First-principles data

Formula  Symmetry  Case  Method  Remark  Result
Zn4HgSSe4  No. 119  -  r²SCAN  -  hole conductivity effective mass (directional harmonic mean) 0.278 m₀
InKP2S7  No. 5  at 0.5 gigapascals  HSE06  doubtful  hole conductivity effective mass (directional harmonic mean) 1.283 m₀
PtSbSe  No. 156  -  r²SCAN  -  computed electronic band gap 0.00 eV
Al4AgCo3  No. 123  at 1.5 gigapascals  HSE06  doubtful: the k-mesh, or the interpolation on it, may be too coarse  electronic density of states near the Fermi level (within about 0.2 eV) 0.268 states/eV per atom